{"compound": "LaPd2Si2", "space_group": "I4/mmm, #139", "method": "DFT-r2SCAN", "electrical resistivity due to phonon scattering at room temperature along the least resistive direction [uOhm cm]": 10.78, "ρ_max/ρ_min over crystal directions": 2.36, "r2SCAN electron-phonon resistivity at 77 K in the Ziman approximation [uOhm cm]": 3.03, "temperature coefficient of the phonon-limited resistivity at room temperature in r2SCAN [% per K]": 0.36, "Drude mean free time of electrons at room temperature from the r2SCAN functional [fs]": 10.2, "r2SCAN plasma frequency [eV]": 5.23}